At the AM05 level, the (101) surface of platinum silicide (PtSi) (space group No. 140) (8.0 Å slab) shows an electronic density of states near the Fermi level (within about 0.2 eV) of 0.472 states/eV per atom. According to MACE-MPA-0+D3(BJ) (machine-learned potential), a neutral vacancy on the hafnium sublattice (next to 3 S and 3 Se) in Hf2TiSSe5 (space group No. 156) (36-atom simulation cell, with respect to the elemental phases) (remark: doubtful: the cell, or its vacuum, may be too small for this result) has a ΔEf of 6.77 eV. According to DFT-HSE06, the (11-20) surface of ScPt4Al3 (space group No. 166) (10.7 Å slab) has a work function Φ of 4.73 eV. At the DFT-r2SCAN level, a cadmium substitutional on gallium (site 2 of 3) in AgInGa4Te8 (space group No. 5) (25% Cd doping) (remark: doubtful) shows a net magnetic moment of the simulation cell (spin only) of 0.490 Bohr magnetons and a largest local magnetic moment (spin contribution) of 0.077 Bohr magnetons. According to DFT-PBEsol, a tungsten substitutional on niobium in Sr3Nb4O12 (space group No. 204) (1 out of 8) has a ΔE_sub of 2.01 eV. According to BLYP, an iridium substitutional on lithium in layered lithium niobite (12.5% Ir doping) has a net magnetic moment of the simulation cell (spin only) of 2 Bohr magnetons and a largest local magnetic moment (spin contribution) of 1.434 Bohr magnetons. At the WC level, Ni4CuIn (space group No. 216) (remark: not the ground state; doubtful) shows an electronic density of states near the Fermi level (within about 0.4 eV) of 1.002 states/eV per atom. At the DFT-HSE06 level, the (001) surface of Bi3GaO6 (space group P21/c) (16.2 Å film) (remark: doubtful: it includes the strain energy of another functional's geometry) shows an E_surf of 0.58 J/m².